Computed values

- trigonal Pt₂PdFe₃ (space group P3m1, #156): PBEsol formation energy -0.01 eV/atom
- minium (Pb₃O₄), uniaxial strain ε = -2.4% along [110]: r2SCAN hole mass (harmonic mean over directions) 1.079 m_e, energy relative to the unstrained cell 2.645 meV/atom, uniaxial stress, positive in tension -1.685 GPa